## bare Ru(0001), ordered monolayer of the phosphonic acid C8H19O3P (R-PO(OH)2 → RPO3H* + ½ H2, R = octyl), 3.97 molecules per nm², 1 per cell
r2SCAN+rVV10 on rev-vdW-DF2 geometries results
remark: not checked against measurements
energy change per molecule on reaction of the gas with the uncoated surface (negative if energy is released): -2.93 eV
work function of the bare surface: 5.17 eV

## elementary step CHCHCHCHCCHO* + * → CCHCHCHCCHO* + H* on Ir(211)
r2SCAN+rVV10//rev-vdW-DF2 results
remark: the same calculation in rev-vdW-DF2 missed its lab check
forward barrier Ea,fwd, referenced to the adsorbed reactant: 1.03 eV